Compound; Symmetry; System; Theory; Energy gap Eg from the VBM to the CB valley at k ≈ (0, 0.48, 0.09) [eV]; Energy gap Eg from the VBM to the CB valley at k ≈ (0, 0.38, 0.22) [eV]
GeS₁₋ₓSeₓ (x = 0.104); Pnma, no. 62; random-alloy phase; HSE06; 1.72; 1.76